Computed values

| Compound | System | Functional | Electron affinity [eV] |
|---|---|---|---|
| (100) alpha-LiSiNO surface | 5.2 Å slab | r²SCAN | 2.01 |